compound & space group & case & method & result \\
\hline
MgZnO2 & P4/mmm & Bi substituting for Zn, under +3% of biaxial strain in the (001) plane, 1 in 8 & DFT-PBE & a 3.131 Å; c lattice constant 4.366 Å; average distance from the impurity site to the 6 nearest atoms 2.336 Å; volumetric strain based on volume per atom 4.409 % \\
β-InGaO3 & - & neutral lithium interstitial, 30-atom cell, from the pure elements & SevenNet-l3i5 (machine-learned potential) & formation enthalpy -0.9 eV \\
scheelite SrWO4 & I4_1/a, No. 88 & - & PET-MAD-S 1.6 (machine-learned potential) & average volume per atom 15 Å^3/atom \\
CoNi intermetallic & R-3m, No. 166 & (10-10) facet, 5.6 Å film & WC & vacuum work function 4.8 eV \\